First-principles data

At the DFT (LDA) level, rhombohedral SrMgS₂O₈ (R3̄, #148) ((0001) in-plane biaxial strain of +3%) shows a calculated band gap of 5.73 eV.

According to DFT-PBEsol, tetragonal CaPdN (P4₂/mmc, #131) (using the CaNiN cell parameters) has a calculated band gap of 0.00 eV.

At the HISS level, monoclinic Ag₂P₂O₇ (C2/m, #12) shows a calculated band gap of 0.58 eV.

At the HSE06+D3 level, rhombohedral Y₂CBr₂ (R3̄m, #166) shows a calculated band gap of 1.63 eV.

According to vdW-DF-C09, tetragonal Ta₂Rh (I4/mcm, #140) has a calculated band gap of 0.00 eV.

At the DFT-HSE06 level, orthorhombic ordered In₀.₂₅Al₀.₇₅N (Pmm2, #25) shows a calculated band gap of 3.19 eV.

According to GW (G₀W₀@PBE), TiNiGe half-Heusler has a calculated band gap of 0.97 eV.

According to DFT-HSE06, monoclinic Ti₅Al₂ (C2/m, #12) (pressurized to 12 GPa) has a calculated band gap of 0.00 eV.